Computed values

Formula, Symmetry, Theory, Average volume per atom [Å³/atom]
CdZn₄Se₅, "R3m, rhombohedral", vdW-DF2, 27.2
Te2AsPSe, C2/m, r²SCAN+D3(BJ), 25.4
WNi, "Pmma, orthorhombic", r²SCAN, 13.1
GaAlNAs, "R3m, rhombohedral", r²SCAN, 16.3